Calculated properties

RPBE-D3//r²SCAN+rVV10 predicts that CH4-adsorbed α-cristobalite SiO2 (101) surface, 4.9 single silanol groups/nm² (non-dissociative adsorption, θ = 0.61 nm⁻²) (remark: the same calculation in r2SCAN+rVV10 missed its lab check) has an adsorption energy (negative if bound) of -0.15 eV. HSE06 ΔSCF on r²SCAN+rVV10 geometries predicts that an In atom (bonded to 2 C and N, and to O of the surface) of intact adsorbed (3-dimethylaminopropyl)dimethylindium on clean a-InGaZnO4 slab (adsorbed at an areal density of 0.86/nm²) (remark: its lab check passed, but had no case like this; one small patch, and a learned potential made the glass; partly dissociated, with a bond stretched by over 18%; its calibration, in a metal, may not carry over; at best metastable, as a reacted form is lower) has a BE(In 3d5/2) relative to E_vac of the surface prior to adsorption (single-line experimental calibration) of 450.87 eV.